DFT results

InGaZnO4 in the amorphous phase, Zn atom (bonded to 4 O; 3.71 Å from the defect) at an O vacancy (charge +2; the missing O was bonded to 1 Ga and 2 Zn; nearest metals Zn at 1.9 Å, Ga at 2.1 Å, Zn at 2.6 Å, Zn at 2.8 Å and Zn at 3.3 Å)
functional: r2SCAN
remark: such values missed their lab check; a learned potential made the glass
QCC C_Q for Zn-67: 21.3 MHz
EFG tensor asymmetry: 0.69